First-principles data

HLE17 gives a Mo-for-P substitution (Mo_P) in chalcopyrite-type CuPN₂ (x_Mo = 10%) (remark: doubtful: differences from other cells or methods may come from unequal k-meshes, smearings or other settings) a largest on-site spin moment of 0.977 μB. r²SCAN+SOC gives the (110) Pt₅B₂ surface (space group #15) (thickness t = 9.0 Å) an E_vac − EF of 5.14 eV. HSE06 hybrid DFT predicts that a Be-for-Ge substitution (Be_Ge) in Ag₂GeS₃ (space group #8) (site fraction 1/6) (remark: doubtful) has a total magnetic moment per cell of 2 μB. r2SCAN meta-GGA gives Zr₅TeS₃ (space group #8) a near-Fermi-level density of states (DOS, window half-width ≈ 0.4 eV) of 0.604 states/eV per atom and a mixing energy relative to Zr₅Te₄ and Zr₅S₄ in the I4/m structure of 9.187 meV atom⁻¹.